DFT results

| Crystal | Symmetry | Method | Calculated Eg [eV] |
|---|---|---|---|
| C7H10F6O4 | C2/c, #15 | hybrid DFT (HSE06) | 8.12 |
| NaInNpBr6 | P-31c | hybrid DFT (HSE06) | 1.43 |
| IrEuSiN | P4/nmm, #129 | hybrid DFT (HSE06) | 0.00 |
| C24H24N2O8 | P-1, #2 | hybrid DFT (HSE06) | 3.26 |
| RhCs2F6 | I4/mmm, #139 | hybrid DFT (HSE06) | 2.29 |
| Tl2NiVF6 | Fm-3m | hybrid DFT (HSE06) | 2.57 |
| C14H15N3O | P21, #4 | hybrid DFT (HSE06) | 4.44 |
| Ge4SiSe6 | Cc, #9 | hybrid DFT (HSE06) | 1.69 |
| InCs3O3 | P21/c, #14 | hybrid DFT (HSE06) | 3.76 |
| Tl2OsCl2F4 | C2/m | hybrid DFT (HSE06) | 1.88 |
| ScYLi2Se4 | P2/m, #10 | hybrid DFT (HSE06) | 2.20 |
| BaB4O6F2 | Cc | hybrid DFT (HSE06) | 6.97 |